Computed values

crystal; space group; system; experiment; method; remark; result
MgZnO2 (magnesium zinc oxide); P3m1; neutral O vacancy (VO) (site 6 of 6), 36-site supercell; Mg0.5Zn0.5O (alloy): band gap = 4.5 eV (film); HSE06@PBE; -; "calculated largest eigenvalue gap in the neighborhood of the Fermi level 2.907 eV; calculated E_LUMO − E_HOMO 2.907 eV"
LaLu3Zr4O14 (lanthanum lutetium zirconium oxide); R-3m; -; -; GGA-PBEsol; doubtful; orientationally averaged effective hole mass (harmonic average) 1.316 m_0
AlGa2PAs2; Imm2; -; -; PET-MAD-S 1.6 (machine-learned potential); -; mean atomic volume 22 Å^3/atom
LaYI6; R3; -; -; SevenNet-l3i5+D3(BJ) (machine-learned potential); -; mean atomic volume 43 Å^3/atom
intermetallic RhPt2; P-3m1; neutral Rh vacancy (VRh), +1.5% biaxial strain in the (0001) plane (cubic {111}), 27-atom supercell, Rh-rich conditions; -; PET-MAD-S 1.6 (machine-learned potential); -; ΔE_f 1.4 eV
Ca6MnN5; P63/mcm; neutral F interstitial, 24-atom cell; -; GGA-PBEsol; -; "net magnetic moment of the simulation cell (spin only) 3.001 Bohr magnetons; maximum local spin moment 1.671 Bohr magnetons"
Cs4HFI2; Cmmm; -; -; PBE0; -; "calculated largest eigenvalue gap in the neighborhood of the Fermi level 4.674 eV; calculated E_LUMO − E_HOMO 4.674 eV"
Ti2IrNiGe2; Pmn21; (100) surface, 3.9 Å film; -; GGA-PBE; -; surface energy 1.7 J/m²
GaInSSe; P3m1; 2D sheet, 4 ML; -; HSE06@PBE; doubtful; ionization energy 6.1 eV
MgCd3Zn2S6 (magnesium cadmium zinc sulfide); P3m1; In substitutional on Zn (InZn) (site 2 of 2), substitution level 1/6; -; GGA-PBE; doubtful: the moment doesn't fit the electron count, so bands are partly filled on this k-mesh; "net magnetic moment of the simulation cell (spin only) 0.778 Bohr magnetons; maximum local spin moment 0.200 Bohr magnetons"
intermetallic TaMo; Cmmm; (100)-oriented surface, 11.3 Å thick film; -; r²SCAN; -; surface energy 3.5 J/m²
hcp Pd; -; -; -; PW91; doubtful; average v_F 2.299 10⁵ m/s